Compound; Case; Theory; Re–N nearest-neighbour bond length for charge +4 [Å]; off-centre displacement of the Re atom at charge +4 [Å]; Re–N nearest-neighbour bond length for charge +3 [Å]; off-centre displacement of the Re atom at charge +3 [Å]; Re–N nearest-neighbour bond length for charge +2 [Å]; off-centre displacement of the Re atom at charge +2 [Å]
gallium mononitride; Re atom occupying a Ga lattice site; DD-RSH-CAM; 1.80; 0.03; 1.86; 0.05; 1.91; 0.06